| crystal | space group | system | theory | remark | result |
|---|---|---|---|---|---|
| surface reaction N<sub>2</sub>H<sub>4</sub>(ads) → 2 NH<sub>2</sub>(ads) on Ir(211) with 1.6 EtCp per nm² coadsorbed | - | 1.82 nm² cell | harmonic transition-state theory on optB88-vdW//rev-vdW-DF2 | the same calculation in rev-vdW-DF2 missed its lab check on clean surfaces' barriers; any barrier to entering the layer is left out | log10 of the reactive sticking coefficient at 300 °C, neglecting site blocking by the layer 0.0 |
| amorphous In-Ga-Zn-O (In:Ga:Zn = 2:3:1) | - | O atom (bonded to 1 In and 2 Ga; 2.86 Å from the defect) at interstitial H (charge -1; as a hydroxyl; nearest metals Zn at 2.4 Å, In at 2.5 Å, In at 2.5 Å, Ga at 2.7 Å and Ga at 2.7 Å) | LAK on r2SCAN geometries | such values missed their lab check; a learned potential made the glass; metals trap two of the electrons, and in HSE06 such forms are almost never as stable as charge +1 | nuclear quadrupole coupling constant C_Q of ¹⁷O 5.03 MHz |
| gaseous Ru(MeCp)H | - | name: hydrido(methylcyclopentadienyl)ruthenium | binary-encounter-Bethe (BEB) theory on G0W0 levels//ωB97X-D3(BJ) | not checked against measurements | Maxwellian EII rate coefficient at kT_e = 2 eV 1.7e-15 m³/s; Maxwellian EII rate coefficient at kT_e = 3 eV 9.3e-15 m³/s; Maxwellian EII rate coefficient at kT_e = 5 eV 4.5e-14 m³/s; Maxwellian EII rate coefficient at kT_e = 10 eV 1.9e-13 m³/s |
| zinc-blende ZnS | F-43m | Zr on Zn's site | r2SCAN meta-GGA | - | Zr–S nearest-neighbour bond length for charge +1 2.49 Å; Zr displacement from the ideal lattice site, charge state +1 0.06 Å; Zr–S nearest-neighbour bond length for charge 0 2.50 Å; Zr displacement from the ideal lattice site, charge state 0 0.01 Å |